Task: estimate the r2SCAN meta-GGA result for orthorhombic AlPtTm (space group Pnma).
Answer: DOS(EF) 0.39 per eV per atom